With r²SCAN, we obtain for the 11 O atoms (those within 4 Å of the defect) at an O vacancy (charge 0; the missing O was bonded to 4 In; nearest metals In at 1.8 Å, In at 2.0 Å, In at 2.6 Å, In at 3.0 Å and In at 3.7 Å) in amorphous In2O3 (remark: not checked against measurements; a learned potential made the glass; it may ionize in a larger cell) a mean initial-state ΔE_B(O 1s) relative to the same atoms with no defect of 0.05 eV.
With BEEF-vdW on rev-vdW-DF2 geometries, we obtain for an ordered monolayer of the silanetriol C12H28O3Si (O-H* + R-Si(OH)3 → O-Si(OH)2R* + H2O, R = dodecyl) on (0001) face of α-quartz (SiO2) carrying 9.7 geminal silanol groups per square nanometre (molecular coverage 4.87 nm⁻², 1 per periodic cell) (remark: not checked against measurements; the silanes aren't cross-linked; includes a rearrangement of the surface) a monolayer formation energy per molecule from the uncoated substrate and the vapor (negative values favorable) of -0.71 eV.
With r²SCAN, we obtain for wurtzite Al0.67Sc0.33N with C on 2.08% of the anion sites and O on 2.08% of the anion sites (stress-free, one quasi-random Al32Sc16CN46O cell) (remark: not checked against measurements) a unit-cell dimension a of 3.270 Å and a c-axis lattice parameter of 4.998 Å.
Calculations on c-[CCHCHCH(O)CHCH]* + O* → c-[CCCHCH(O)CHCH]* + OH* on Ru(10-15) with r2SCAN+rVV10//rev-vdW-DF2 (remark: not checked against measurements) yield a surface reaction energy ΔE, each adsorbate in its own cell of 0.29 eV.
With r²SCAN, we obtain for Al3Pd2 (0001) in #164 (D513 structure, 15.5 Å slab, relaxed in the 1×1 cell, cut between atomic planes 1.50 Å apart, with Al outermost on both sides, for the outermost Al atom) an outward displacement from the ideal bulk position of -0.10 Å, a lateral atomic relaxation from the bulk-truncated position of 0.00 Å, a net Bader charge of 1.34 e and a shortest aluminum-palladium distance of 2.582 Å.
Calculations on C2H2 adsorbed on Mo(111) with rev-vdW-DF2 yield a closest C(ads)–Mo(surf) contact of 2.23 Å, an internal C-H bond length of the adsorbate of 1.14 Å and a C–C bond distance in the adsorbate of 1.48 Å.
Calculations on InCa in #221 (after r2SCAN structural relaxation) with r2SCAN+SOC (remark: the lattice has imaginary phonons at 295 K in one or more functionals) yield a ballistic-limit conductance per cross-sectional area, current crossing the (001) plane of 0.488 ×10¹⁵ S/m², a ballistic-limit conductance per cross-sectional area, current crossing the (110) plane of 0.598 ×10¹⁵ S/m² and a ballistic-limit conductance per cross-sectional area, current crossing the (111) plane of 0.658 ×10¹⁵ S/m².
With r²SCAN, we obtain for NiAs-type SnIr in #194 (after r2SCAN structural relaxation) a product of bulk resistivity and electron mean free path for current along a, with constant mean free path of 9.97 ×10⁻¹⁶ Ω m², a ρ₀λ product along c (constant mean free path approximation) of 14.6 ×10⁻¹⁶ Ω m² and a ρ_0λ from the directionally averaged conductivity in the constant-mean-free-path approximation of 11.1 ×10⁻¹⁶ Ω m².
With ωB97M-V without VV10//ωB97X-D3(BJ), we obtain for gaseous Se(NMe2) (name: (dimethylamido)selenium) (remark: not checked against measurements) an electronic contribution to the mean static polarizability of 10.2 Å3.
Calculations on Ti on Al's site in wurtzite AlN in P63mc (charge +1, no free-carrier scattering, 1e20 defects/cm³) with HSE06 (partly with r2SCAN force constants) + T-matrix and Boltzmann transport (remark: the same calculation in r2SCAN missed its lab check on dopants that give free carriers; the defect's scattering is probably a little low) yield a mean defect-induced phonon scattering rate at 2 THz of 0.23 ns⁻¹, a mean defect-induced phonon scattering rate at 3 THz of 1.3 ns⁻¹, a mean defect-induced phonon scattering rate at 4 THz of 5.0 ns⁻¹, a mean defect-induced phonon scattering rate at 6 THz of 66 ns⁻¹, a mean defect-induced phonon scattering rate at 8 THz of 51 ns⁻¹ and a mean defect-induced phonon scattering rate at 12 THz of 34 ns⁻¹.
With r2SCAN+rVV10, we obtain for the reaction MoF6 → MoF6* (between the inhibitors) at a full inhibitor layer of butanal (bound by butanal → C4H7O* + ½ H2; 5.6 per nm²) on bare TiN(100) (1.78 nm² cell) (remark: not checked against measurements; the adsorbed precursor is ionized, so this holds only at about one per cell; the top may be a constrained point on the way into the layer) a ΔE‡ (from the adsorbed state) of 0.63 eV.
Calculations on HI(ads) on NiAl(110) with Al/Ni termination with optB88-vdW//rev-vdW-DF2 (remark: the same calculation in rev-vdW-DF2 missed its lab check; some starts fell apart, so it may be short-lived) yield an E_ads (negative if bound) of -0.40 eV.